Within r²SCAN, GaAlSb2 in R3m is found to have a frequency of the most intense infrared-active mode of 316 1/cm, a band strength A of the most intense infrared absorption of 281 km/mol per formula unit, a total IR intensity per unit volume of 5.43 km/mol per Å³, a ratio of strongest-line to total infrared intensity (I_max/I_tot) of 44 % and a maximum phonon frequency ω_max at the Gamma point (no NAC) of 320 1/cm.